We ran r²SCAN on B8 AlP (600 K) and found that its wavenumber below which vibrational modes carry 50% of the heat current is 147 cm-1 and its wavenumber below which vibrational modes carry 90% of the heat current is 284 cm-1.

When SnIrSe (P21/c) (at 300 K) is calculated with r²SCAN, the wavenumber below which vibrational modes carry 50% of the heat current is 52 cm-1 and the wavenumber below which vibrational modes carry 90% of the heat current is 108 cm-1.